Calculated properties

According to HSE06-D3(BJ)//r2SCAN+rVV10, tricarbonyl(trimethylenemethane)ruthenium adsorbed on a full inhibitor layer of butyltrihydroxysilane (bound by Si(nBu)(OH)3 + H* → SiC4H11O2* + H2O; 2.8 per nm²) on a-SiO₂ with a surface OH coverage of 4.1 per nm² (simulation cell cross-section 1.45 nm²) (remark: not checked against measurements; one patch of a glass that a learned potential made; the slab has a lower form) has an adsorption energy for molecular (undissociated) adsorption, negative if favourable of -0.67 eV.
According to r2SCAN+rVV10, HfCl4 adsorbed on a full inhibitor layer of butanethiol (bound by BuSH → C4H9S* + ½ H2; 5.6 per nm²), less one molecule per cell, on clean TiN(100) (simulation cell cross-section 1.78 nm²) (remark: not checked against measurements; the reference layer relaxed to a lower form) has an adsorption energy for molecular (undissociated) adsorption, negative if favourable of -0.34 eV.